Calculated properties

SrZn2Sn2 in P2_1/m, No. 11, (010) face, thickness t = 4.5 Å; r²SCAN+SOC; specific surface energy: 0.65 J/m^2
gamma′-Ni3Al, (311) face, thickness t = 6.4 Å; MACE-MPA-0 (machine-learned potential); specific surface energy: 2.56 J/m^2